Calculated properties

RhPdPt [P3m1] / DFT-r2SCAN / N(EF) with SOC 1.31 per eV per atom
Ag₂MgSnS₄ [I4̄] / r2SCAN shifted to the HSE06 gap / long-wavelength refractive index 2.37 / high-frequency dielectric constant 5.62 / index of refraction at 589 nm 2.66 / birefringence in the long-wavelength limit 0.027 / birefringence at 589 nm 0.049 / direct absorption edge (α = 1 μm⁻¹) 2.03 eV